tetragonal Ta2CrB2 [P4/mbm] / PBEsol, quasi-harmonic to first order / mean linear thermal expansion at 300 K by PBEsol: 4.9 10⁻⁶/K / mean linear thermal expansion from 300 to 1000 K by PBEsol: 6.0 10⁻⁶/K / mean Grüneisen parameter at 300 K by PBEsol: 1.51